First-principles data

| Compound | Space group | Functional | Energy of mixing from Sr3In2As4 and Ca3In2As4 in the C2/m structure [meV/atom] |
|---|---|---|---|
| monoclinic SrCa2In2As4 | C2/m | PBEsol | 5.321 |